Simulation summary

rhombohedral SnNaTeSe (R3m, #160), at 8 GPa by GGA-PBE => density of states within about 0.2 eV of the Fermi level 0.334 states/eV per atom, mean Fermi velocity 5.665 10⁵ m/s
C, sheet, +2.25% uniaxial strain in its plane, at right angles to a shortest lattice vector, other dimensions held by LDA => energy relative to the unstrained cell 12.76 meV/atom, uniaxial stress, positive in tension 7.848 N/m